Computed values

[r2SCAN+rVV10] free-standing (111) slab of cubic (Fm-3m) HfO2 with 4 cation layers, both faces clean, not allowed to lower its symmetry (remark: the same calculation in HSE06 missed its lab check; keeps its phase only while its symmetry is held; the k-mesh can miss a band edge): ionization energy from the bulk VBM averaged over both surfaces = 7.17 eV
[r2SCAN+rVV10] a free-standing (010) film of 6 cation layers cut from monoclinic (P21/c) ZrO2, with 1 HF taken up on each face per 27 Å² cell (remark: the same calculation in HSE06 missed its lab check; sensitive to the arrangement of H; the k-mesh can miss a band edge): ionization energy from the bulk VBM averaged over both surfaces = 7.83 eV